{"formula": "SiO2/4H-SiC stack with (0001) and (000-1) interfaces (model 2)", "case": "mean line of the regular O atoms inside the amorphous SiO2 in a stack", "xc": "PBEsol on HSE06 geometries", "remark": "one small model of the interface", "σ of the initial-state O 1s core-level shifts over atoms [eV]": 0.18}
{"formula": "amorphous mixed oxide of indium, gallium and zinc in the atomic proportions 2:2:1", "case": "98 O atoms, defect-free, melt-quenched sample 3", "xc": "r2SCAN", "remark": "not checked against measurements; a learned potential made the glass", "rms deviation of per-atom initial-state O 1s shifts from their mean [eV]": 0.33, "most negative initial-state O 1s XPS chemical shift from the mean binding energy [eV]": -0.82, "maximum ΔE_B(O 1s) (initial-state, relative to the atoms' mean) [eV]": 0.97}
{"formula": "SiO2 on Si3N4", "case": "mean line of the regular O atoms inside the amorphous SiO2 in a stack", "xc": "PBEsol on HSE06 geometries", "remark": "one small model of the interface", "σ of the initial-state O 1s core-level shifts over atoms [eV]": 0.14}
{"formula": "amorphous In-Ga-Zn oxide (In:Ga:Zn = 3:1:1)", "case": "98 O atoms, defect-free, quenched sample 4", "xc": "r2SCAN", "remark": "not checked against measurements; a learned potential made the glass", "rms deviation of per-atom initial-state O 1s shifts from their mean [eV]": 0.33, "most negative initial-state O 1s XPS chemical shift from the mean binding energy [eV]": -0.82, "maximum ΔE_B(O 1s) (initial-state, relative to the atoms' mean) [eV]": 0.81}
{"formula": "amorphous InGaZnO4 quenched at 3 K/ps", "case": "96 O atoms, defect-free, melt-quenched sample 1", "xc": "r2SCAN", "remark": "not checked against measurements; a learned potential made the glass", "rms deviation of per-atom initial-state O 1s shifts from their mean [eV]": 0.35, "most negative initial-state O 1s XPS chemical shift from the mean binding energy [eV]": -0.92, "maximum ΔE_B(O 1s) (initial-state, relative to the atoms' mean) [eV]": 0.87}
{"formula": "amorphous ZrO2 on amorphous SiO2", "case": "mean line of the regular O atoms inside the amorphous SiO2 in a stack", "xc": "PBEsol on HSE06 geometries", "remark": "one small model of the interface", "σ of the initial-state O 1s core-level shifts over atoms [eV]": 0.18}